{"compound": "orthorhombic antimony selenide", "system": "Pᵢ center", "method": "DD-RSH-CAM", "remark": "this charge state isn't settled", "shortest P–Se bond length, q = +3 [angstrom]": 2.21, "shortest P–Se bond length, q = +1 [angstrom]": 2.25, "shortest P–Se bond length, q = -1 [angstrom]": 2.19, "shortest P–Se bond length, q = -3 [angstrom]": 2.30}